Simulation summary

MgTi3N4 (space group Pm-3m)
functional: r²SCAN
D_calc: 4.87 g/cm³
formation energy ΔEcp relative to the most competing phases: 8 meV atom⁻¹
electronic density of states at the Fermi level N(EF): 0.24 per eV per atom

Ca3Mg6Sn2Si3 (space group P63/m)
functional: r²SCAN
D_calc: 2.98 g/cm³
formation energy ΔEcp relative to the most competing phases: 56 meV atom⁻¹
E_coh: 3.04 eV atom⁻¹

Tl2VO3 (space group No. 6)
functional: r2SCAN+U
D_calc: 7.25 g/cm³
formation energy ΔEcp relative to the most competing phases: 46 meV atom⁻¹

Cs2RbGaOS2 (space group No. 14)
functional: r²SCAN
D_calc: 3.84 g/cm³
formation energy ΔEcp relative to the most competing phases: 5 meV atom⁻¹
E_coh: 3.46 eV atom⁻¹

LiMoOF4 (space group P4/n)
functional: r2SCAN+U+rVV10
D_calc: 3.79 g/cm³
formation energy ΔEcp relative to the most competing phases: -5 meV atom⁻¹

Pd12P2H5 (space group Pmm2)
functional: r²SCAN
D_calc: 10.02 g/cm³
formation energy ΔEcp relative to the most competing phases: 24 meV atom⁻¹
E_coh: 3.81 eV atom⁻¹
electronic density of states at the Fermi level N(EF): 0.29 per eV per atom

Sr2TiO3 (space group No. 71)
functional: r²SCAN
D_calc: 4.91 g/cm³
formation energy ΔEcp relative to the most competing phases: 23 meV atom⁻¹
E_coh: 5.73 eV atom⁻¹
electronic density of states at the Fermi level N(EF): 0.13 per eV per atom

B4CN2 (space group No. 131)
functional: GGA-PBEsol
D_calc: 2.96 g/cm³
formation energy ΔEcp relative to the most competing phases: 320 meV atom⁻¹
electronic density of states at the Fermi level N(EF): 0.15 per eV per atom